DFT results

At the DFT-r2SCAN level, melt-quenched amorphous Pd-Si-Cu (14 at.% Si and 5 at.% Cu, balance Pd) (remark: a learned potential made the glass) shows a DC electrical resistivity at 300 K in the Kubo–Greenwood formalism of 82.2 μΩ cm.